Computed values

[r2SCAN ΔSCF on r2SCAN+rVV10 geometries] amorphous SiO2 with 4.1 OH per nm², C atom (in a molecule with no bond to the surface; bonded to H and 2 C) of intact adsorbed hexafluoroacetylacetone (enol), coverage 0.69 per nm² (remark: its lab check passed, but had no case like this; one small patch, and a learned potential made the glass; the surface is metastable, as it has a lower form): binding energy E_b of the carbon 1s level with respect to the vacuum level of the surface without adsorbates (calibrated to one measured line) = 291.12 eV